RbNdO2 [R-3m], (11-20) surface, 3.6-Å-thick slab by PBEsol+SOC → ionization energy 1.66 eV
Rb2NaAs [P63/mmc], (11-20) surface, 10.8 Å film by LDA → ionization energy 2.82 eV